Calculated properties

[DFT-r2SCAN] RbLiCl2 in Cmcm: net magnetic moment μ = 0.00 μB per atom